Computed values

Formula; Symmetry; Case; Theory; Remark; Result
hydroxylated low-cristobalite SiO2(101) with 4.9 non-geminal silanols per nm²; -; "etch step (*NH)(*O)2SiF + HF(g) → (*O)2SiF2···*NH2 (HF adding across the Si-N back bond; NH in place of one of the site's O neighbours), surface area of 1.63 nm² per cell"; ωB97M-V//r2SCAN+rVV10 with a CCSD(T) cluster correction; not checked against measurements; "E_ads before reaction (negative = bound) -0.40 eV; ΔE_rxn (separated reactants → product) -0.37 eV"
SiBr2N(CH3)2/NbSi2(10-12) (Si-terminated); -; -; RPBE//rev-vdW-DF2; "the same calculation in rev-vdW-DF2 missed its lab check; some starts fell apart, so it may be short-lived"; E_f vs. CH4(g), NH3(g), SiH4(g), HBr(g) and H2(g) 0.17 eV
adlayer of PF3 on the Si-terminated (110) surface of Mo5Si3; -; in-plane cell area 1.01 nm²; RPBE//rev-vdW-DF2; not checked against measurements; "integral adsorption energy per adsorbate at 1.0 nm⁻² (negative if bound) -0.61 eV; integral adsorption energy per adsorbate at 2.0 nm⁻² (negative if bound) -0.59 eV; integral adsorption energy per adsorbate at 3.0 nm⁻² (negative if bound) -0.55 eV; integral adsorption energy per adsorbate at 4.0 nm⁻² (negative if bound) -0.30 eV"
a shorted capacitor of tetragonal (P4mm) PbTiO3 (001) between Pt(001) electrodes; -; 13 cation planes thick, ending in TiO2, fcc Pt strained to fit the film, abrupt single-domain model; TASK on r2SCAN+rVV10 geometries; "not checked against measurements; a band edge is near the Fermi level in r2SCAN+rVV10, so carriers may spill into the film"; through-thickness electric field in the film (positive along P, negative against it) -2.4 MV/cm
borosilicate glass with 4 B per 15 Si and one extra In atom; -; q = +1, EF = Eg/2 above the VBM, average of the lowest-energy sites of all cells; HSE06 on r2SCAN geometries; "not checked against measurements; the glass is a bond-switching model"; E_sol (ref. free In atom) -1.98 eV
ZrO2:Sm (Pca2₁, 18.8% cation-site substitution, 4.69% of O sites vacant for charge balance); -; zero external stress, random alloy modelled by one Zr26Sm6O61 SQS; r2SCAN+rVV10; the polar phase is strongly distorted; "volume/cation 35.24 Å³; ⟨δ_polar⟩ of the anions from fluorite sites 0.167 Å"
amorphous HfOF2; -; reaction Hf* + 4 F* + Al(CH3)3(g) → Hf vacancy + HfF3(CH3)(g) + AlF(CH3)2(g) at a top Hf atom (originally bonded to 6 F), 1.39 nm² cell; ωB97M-V//r2SCAN+rVV10; "r2SCAN+rVV10 missed its lab check on which materials etch; one site of one small amorphous model"; total reaction energy per atom removed 3.15 eV
a-TiO2 with an OH site density of 4.1 sites/nm²; -; reaction Ru(PhEt)(Et-chd) → Ru(PhEt)* + Et-chd (Ru(PhEt)(Et-chd) = (1-ethyl-1,4-cyclohexadiene)(ethylbenzene)ruthenium), 1.46 nm² surface unit cell, gas-phase pressure of 10 Pa; transition-state theory on optB88-vdW//r2SCAN+rVV10; "r2SCAN+rVV10 missed its lab check on sticking probabilities; a higher saddle may lie on the way; a lower path may exist; an upper limit; its electronic state is in doubt; may be too low, as electrons probably enter the slab's coarsely sampled conduction band; one patch of a glass that a learned potential made"; log10 of the reactive sticking coefficient at 250 °C -6.8
isolated system of one neutral cobalt atom and one neutral tantalum atom; -; lowest-energy state found, with respect to the isolated atoms; scalar-relativistic ωB97M-V; "not checked against measurements; lacks spin-orbit coupling, which matters here"; "interaction energy at a separation of 1.6 Å 2.912 eV; interaction energy at a separation of 1.8 Å 0.167 eV; interaction energy at a separation of 2 Å -0.697 eV"
gaseous CoCl3; -; name: cobalt trichloride; ωB97M-V//ωB97X-D3(BJ); not checked against measurements; "vertical IP 11.40 eV; adiabatic ionisation energy to the rearranged cation 10.55 eV; EA_vert 4.23 eV; EA_ad 4.62 eV"
Heusler Cu2HfAl; Fm-3m; (110) top surface, current in that plane and perpendicular to [1-10], single crystal with fully diffuse surfaces; r2SCAN + a Boltzmann size-effect model; "not checked against measurements; its bulk resistivity comes from a calculation that missed its lab check"; "resistivity of a 5 nm wide square wire at 295 K 27.7 μΩ·cm; resistivity of a 10 nm wide square wire at 295 K 20.6 μΩ·cm; resistivity of a 20 nm wide square wire at 295 K 16.8 μΩ·cm"
aqueous conversion of [Al(C3H6NO3)(H2O)4]²⁺ (octahedral, singlet, ligand bound by 1 amine N and 1 carboxyl O, protonated at alcohol O) to [Al(C3H7NO3)(OH)(H2O)4]²⁺ (octahedral, singlet, ligand bound by 1 carboxyl O, protonated at alcohol O and amine N); -; "balanced by liquid water; ligand, in any protonation state: L-serinate"; ωB97M-V/SMD//B3LYP-D4 with no outer waters; not checked against measurements; ΔG° at 25 °C 7.5 kJ mol⁻¹